First-principles data

Formula & Space group & Case & Method & Remark & Result \\
\hline
AlGeMn$_2$ & I4mm & - & optPBE-vdW & doubtful: the average over energy may be far from the value at the Fermi level itself, and can even change the other way & N(E) within ~0.2 eV of E$_F$ 0.693 states/eV per atom \\
ReRhCoSi & F-43m & - & LDA & - & N(E) within ~0.2 eV of E$_F$ 1.546 states/eV per atom; average band velocity magnitude at E$_F$ 2.003 10⁵ m/s; spin polarisation in the vicinity of the Fermi level -37.45 %; max. atomic spin moment m$_s$ 0.994 μB \\
MoAgNi2 & Pmm2 & - & revTPSS & - & N(E) within ~0.2 eV of E$_F$ 1.077 states/eV per atom; average band velocity magnitude at E$_F$ 2.456 10⁵ m/s \\
GeSiTa & Fdd2 & on the lattice of MoGeSi & HSE06 & - & N(E) within ~0.2 eV of E$_F$ 0.248 states/eV per atom \\